Computed values

crystal; system; functional; remark; result
Si at the coincidence heterointerface formed by Ta-terminated trigonal Ta2N(0001) and Cu(111); one solute per 0.72 nm² of interface, lattice-matched at 13:9 surface cells with a 13.9° twist, mismatch strain of -1.2% and -1.2% taken up by Ta2N; r²SCAN; "this method missed its lab check; an idealized interface, with no sites tried inside the Ta2N; the conductor would break within itself first"; "Rice-Wang embrittlement energy per solute atom, signed negative for embrittlers and positive for cohesion enhancers, solute ending up on the Cu fracture surface 0.03 eV; areal change in interface separation energy caused by the solute, solute left on the Cu surface 0.01 J m⁻²"
surface step MoO2Cl2* + H* ⟶ MoO2Cl* + HCl* on Mo3Si(110) terminated by Si; -; RPBE//rev-vdW-DF2; -; E_act vs. separately adsorbed reactants 0.72 eV